- W2FeB2 in P4/mbm: DFT (r2SCAN) volume 10.5 Å³/atom
- (HI)(I2) in P-1: r2SCAN+rVV10 volume 34.7 Å³/atom
- Ca5Bi2Se2S6 in P-3m1: hybrid DFT (HSE06) calculated band gap 1.75 eV
- Sb4Se3SI4 in Pm: r2SCAN+rVV10 magnetic moment 0.00 μB/atom
- AgZn3GaS5 in C222_1: r2SCAN+rVV10 density 4.42 g/cm³, energy above competing phases 14 meV/atom, cohesive energy 3.48 eV/atom
- Mg3WN4 in Pmn2_1: the RPA on formation and cohesion (on r2SCAN's orbitals) formation energy by the RPA -0.95 eV per atom, cohesive energy by the RPA 4.91 eV per atom
- Mg5V2O10 in P2_1/m, spin polarization neglected: r2SCAN+U+rVV10 density 3.31 g/cm³
- Gd6NiTe2 in P-62m: DFT-PBEsol largest atomic moment 7.17 μB, magnetisation 2.24 T, size of the spin polarisation at Fermi level 21 %, lead of parallel spins over the best other order 9 meV per magnetic atom